Simulation summary

crystal; space group; system; method; remark; ΔHf (EF = E_VBM + Eg/2) [eV]
MgInAlTe4; I-4; Te vacancy, in the growth that favours it most; r2SCAN+rVV10 with HSE06 band edges; -; 2.09
CdZn7Se8; F-43m; cadmium vacancy, defect formation energy minimized over growth conditions; r2SCAN with HSE06 band edges; further charges may be stable; 1.00
Zn2TeSe; Cm; tellurium on the selenium site, 2a position (0.93, 0, 0.29), optimal growth conditions for forming this defect; r2SCAN+rVV10 with HSE06 band edges; -; -0.07
YAg2GaS4; P1; gallium on the yttrium site, 1a position (0.86, 0.08, 0.44), optimal growth conditions for forming this defect; r2SCAN with HSE06 band edges; -; 0.53